Calculated properties

Compound  System  Method  Remark  Result
Hf(OiPr)4 adsorbed on dried amorphous SiO2, with strained, exposed Si and 1.4 free OH per nm²  adsorbed without dissociation, 0.34/nm²  r2SCAN+rVV10  one small patch, and a learned potential made the glass; the surface is metastable, as it has a lower form; at best metastable, as a reacted form is lower in r2SCAN+rVV10  surface distortion energy 2.48 eV; energy cost of distorting the adsorbate from its free geometry to its adsorbed geometry 1.25 eV; E_int between the deformed adsorbate and surface -7.26 eV; nonlocal vdW term of the adsorption energy -0.79 eV
InGaZnO4 (amorphous)  O atom (bonded to 3 In; to 3 In and 1 Ga without the defect; 3.51 Å from the defect) at interstitial H (charge -1; as a hydroxyl; nearest metals Zn at 2.4 Å, Ga at 2.4 Å, Zn at 2.5 Å, In at 2.7 Å and In at 2.8 Å)  HSE06 on r2SCAN geometries  such values missed their lab check; a learned potential made the glass; metals trap two of the electrons, and in HSE06 such forms are almost never as stable as charge +1  oxygen-17 quadrupolar coupling C_Q 3.20 MHz